Simulation summary

Task: estimate the DFT-PBEsol result for cubic ruthenium aluminide (space group Pm3̄m, cubic) (in uniaxial strain normal to (110), lateral lattice held) (remark: not checked against measurements; in r2SCAN an instability sets in before the peak).
Answer: theoretical strength in uniaxial strain, taken at the first true-stress peak 38.3 GPa and nominal tensile strain at the stress maximum 27 %

Task: estimate the RPBE result for SiC (space group P63mc) (4H polytype, in uniaxial strain normal to (11-20), lateral lattice held) (remark: not checked against measurements).
Answer: theoretical strength in uniaxial strain, taken at the first true-stress peak 52.7 GPa and nominal tensile strain at the stress maximum 27 %